Simulation summary

## isolated Ru adatom on Mo(110) whose top layer contains Mg at a fraction of 1/4
r2SCAN+rVV10 results
remark: the added element's arrangement is assumed
closest Mo separation at the energetically most favourable adsorption site: 2.41 Å
adatom height at the lowest-energy site, relative to the outermost atom of the clean surface: 1.13 Å
net atomic charge from Bader analysis at the most stable site: -0.92 e
magnitude of the adatom's Hirshfeld magnetic moment (spin only) at the lowest-energy site: 0.00 μ_B